| Compound | Space group | Method | Computed band gap [eV] |
|---|---|---|---|
| Al4BiSb3 | R3m | HSE06 | 1.44 |
| CaAl2Si2O8 | P-3c1 | DD-r2SCANH | 9.07 |